Calculated properties

Within LDA, Cs₄Li₂PBi in No. 38 is found to have a volume of 36.3 Å3/atom.
ZrTiW2C3 in Cm was studied in GGA-PBEsol, where its volume equals 11.9 Å3/atom.
Within CHGNet 0.3.0 (machine-learned potential), Hf₄GaO₈ in No. 216 (under biaxial strain of -1.5% in the (001) plane) is found to have a volume of 15.3 Å3/atom.
ordered Ga₀.₇₅Al₀.₁₂₅In₀.₁₂₅As₀.₈₇₅Sb₀.₁₂₅ in No. 8 was studied in GFN1-xTB (tight binding), where its volume equals 24.3 Å3/atom.